First-principles data

- tetragonal AsIn<sub>4</sub>PSb<sub>2</sub> [I-42m], neutral Va<sub>Sb</sub> center, 32-site supercell, all Δμ = 0 relative to the elemental phases: r2SCAN (remark: doubtful) formation energy 2.53 eV
- Na2SiTeO6 [R3], neutral Te vacancy, 40-atom cell, from the pure elements: HSE06 formation energy 12.34 eV
- NbW3S4Se4 [P-6m2], neutral W-on-Se antisite (site 2 of 2), 36-atom cell, from the pure elements: r2SCAN+rVV10 formation energy 4.85 eV
- orthorhombic Ag<sub>2</sub>RaSe<sub>4</sub>Sn [I222], neutral Se<sub>Ag</sub> center, 32-site supercell, all Δμ = 0 relative to the elemental phases: TM (remark: doubtful: it includes the strain energy of another functional's geometry) formation energy 0.60 eV
- triclinic CuF<sub>11</sub>NaZr<sub>2</sub> [P-1], neutral Ar<sub>i</sub> center, 30-site supercell, all Δμ = 0 relative to the elemental phases: r2SCAN+rVV10 (remark: doubtful: it includes the strain energy of another functional's geometry) formation energy 1.35 eV
- rhombohedral AsSc<sub>2</sub>Sn [R-3m], neutral Sc<sub>Sn</sub> center, 28-site supercell, all Δμ = 0 relative to the elemental phases: HSE06 (remark: doubtful: it includes the strain energy of another functional's geometry) formation energy 2.12 eV
- SnGeSi [P-3m1], neutral Ge vacancy, 24-atom cell, from the pure elements: PBEsol (remark: doubtful) formation energy -0.21 eV
- monoclinic Br<sub>6</sub>K<sub>2</sub>Ru [C2/m], neutral H<sub>i</sub> center, 36-site supercell, all Δμ = 0 relative to the elemental phases: r2SCAN formation energy 0.27 eV
- monoclinic S<sub>3</sub>Sb<sub>4</sub>Se<sub>3</sub> [P2<sub>1</sub>/m], neutral Va<sub>Sb</sub> center (next to 5 S and 1 Se), 40-site supercell, all Δμ = 0 relative to the elemental phases: rev-vdW-DF2 formation energy 2.93 eV
- cubic H<sub>6</sub>K<sub>2</sub>Si [Fm-3m], neutral F<sub>i</sub> center, 36-site supercell, all Δμ = 0 relative to the elemental phases: HSE06 formation energy -3.20 eV
- orthorhombic BrEuI [Pnma], neutral Va<sub>Br</sub> center, 24-site supercell, all Δμ = 0 relative to the elemental phases: r2SCAN (remark: doubtful: it includes the strain energy of another functional's geometry) formation energy 3.84 eV
- orthorhombic GaRhY [Pnma], neutral Ga<sub>Rh</sub> center, 24-site supercell, all Δμ = 0 relative to the elemental phases: SG4 (remark: doubtful: it includes the strain energy of another functional's geometry) formation energy 0.40 eV
- trigonal AgAuIn<sub>3</sub>PdY<sub>3</sub> [P3], neutral Y<sub>In</sub> center, 27-site supercell, all Δμ = 0 relative to the elemental phases: r2SCAN formation energy 0.92 eV
- In4Ga4As3Sb5 [P1], neutral Ga vacancy (site 3 of 4), 32-atom cell, from the pure elements: WC (remark: doubtful: it includes the strain energy of another functional's geometry) formation energy 2.01 eV
- tetragonal Ca<sub>2</sub>GaInN<sub>2</sub> [P4mm], neutral Va<sub>Ga</sub> center, 24-site supercell, all Δμ = 0 relative to the elemental phases: LDA (remark: doubtful: it includes the strain energy of another functional's geometry) formation energy 2.87 eV
- LiCu3TiTe4 [P-43m], neutral Li-on-Ti antisite, 36-atom cell, from the pure elements: SCAN+rVV10 (remark: doubtful: it includes the strain energy of another functional's geometry) formation energy 2.03 eV